compound, symmetry, case, functional, remark, result, lab value
Al1 Mn1, Pm-3m, -, r2SCAN meta-GGA, -, mean density of states in a window of roughly ±0.2 eV centred on E_F 0.508 states/eV per atom; Fermi-surface average of v_F 5.506 10⁵ m/s; spin polarisation of the electronic states near the Fermi level -43.16 %; maximum atom-resolved spin moment 3.368 μ_B, "Al1 Mn1 (τ, P4/mmm): ordered moment = 1.94 μB (for Mn)"
K1 N5 O2 P1, P2_1/c, -, DFT (PBEsol), -, G_Hill 5.09 GPa; aggregate Young's modulus Y (VRH) 13.40 GPa; Voigt-Reuss-Hill Poisson ratio ν_VRH 0.316; longitudinal acoustic velocity (polycrystalline average) 3.089 km s⁻¹; polycrystalline shear wave velocity 1.602 km s⁻¹; elastic Debye temperature θ_D 211.8 K, -
TlSiP, R3m, -, r2SCAN meta-GGA, -, volumetric mass density 5.910 g/cm3; average nearest-neighbour interatomic distance 2.443 Å; a-axis length 4.089 Å; c-axis lattice parameter 30.67 Å; mean bond length between the Tl site and its 4 nearest neighbours 2.584 Å, -
As6 C6 Mn2 Ru1, P-31m, -, DFT (PBEsol), not the ground state, volumetric mass density 4.092 g/cm3; average nearest-neighbour interatomic distance 1.879 Å; a-axis length 7.244 Å; c-axis lattice parameter 6.542 Å; mean distance between the As site and its first-shell neighbors 1.746 Å, -
Mg1 Mn1 Se2, P-4m2, under biaxial strain of +2% in the (001) plane, GW (G0W0@r2SCAN), -, theoretical band gap 2.7 eV, -
Ag1 Ga1 Te2, Amm2, -, DFT (PBEsol), -, enthalpy of formation -0.1 eV atom⁻¹, Ag1 Ga1 Te2 (I-42d): formation enthalpy = -140.2 kJ/mol
C4H8N2OS, P2_1/c, pressure: 2 GPa, PET-OMAD-S+D3(BJ) (machine-learned potential), -, frequency of the lowest Γ-point optical mode (negative values denote imaginary frequencies) 59.69 cm⁻¹, -
Fe2 Mn1 Pd1, Fm-3m, pressure: 10 GPa, DFT (PBEsol), doubtful, a-axis length 5.729 Å; volumetric mass density 9.647 g/cm3; average nearest-neighbour interatomic distance 2.481 Å; shortest Pd–neighbor distance in the first coordination shell 2.481 Å; distance from palladium to the furthest atom in its first coordination sphere 2.481 Å; volume strain ε_V -5.052 %, -
Ba1 Ca2 Se8 Sr1, P422, lattice parameters set to BaSrCa2Te8 values, DFT (PBEsol), -, theoretical band gap 0.6 eV, -
Ag1 Pd2 Sn1, P4/mmm, -, r2SCAN meta-GGA, -, volume 17 Å³/atom, -
Au5 Mn1, Cmmm, -, MACE-MPA-0 (machine-learned potential), -, bulk elastic modulus 125 GPa, -
Al1 Nb6 Sn1, Pm-3, -, HSE06 hybrid DFT, -, volume 18 Å³/atom, -